Computed values

hybrid DFT (HSE06) predicts that substitutional P on the Al site (PAl) in ordered In$_{0.125}$Al$_{0.875}$N (space group Cm) (ordered alloy, Wyckoff position 2a, coordinated by 4 N at an average distance of 1.91 Å) has a distance from the P atom to its nearest neighbour, N (charge -2) of 1.85 Å and a displacement of the P atom from the lattice site (charge -2) of 0.65 Å.